Calculated properties

[r²SCAN+U] Ba2VO4 (space group P21/c): D_calc = 5.33 g/cm3, energy relative to the most stable decomposition products = -8 meV/atom
[r²SCAN0] rutile MgF2 (space group P42/mnm): magnetic moment = 0.0 μB/atom
[DFT (r2SCAN)] CrNbN (space group P4/nmm): modulus of rigidity = 163 GPa, Young's modulus of elasticity = 395 GPa
[r²SCAN+U+rVV10] Ti2O3(NO3)2 (space group C2/m): formation energy from the elements = -1.6 eV per atom
[r²SCAN with independent particles and HSE06's gap, where absorption reaches 1 per μm] CaBe(CO3)2 (space group C2221), gap: HSE06, wavelength: 589, thickness: 500 (remark: by direct transitions alone, 0.61 eV above the indirect gap): threshold energy hν for an absorption coefficient of 1 per micron = 7.82 eV
[DFT-PBEsol] UOs3B(111) surface (space group Pm-3m): workfunction = 4.6 eV
[r²SCAN+U] CuO (space group P6222): formation energy from the elements = -0.7 eV per atom; vs measured: CuO (monoclinic, C2/c): formation enthalpy = -156 kJ/mol
[DFT (r2SCAN)] Mo2SiO5 (space group R32): formation energy from the elements = -2.3 eV per atom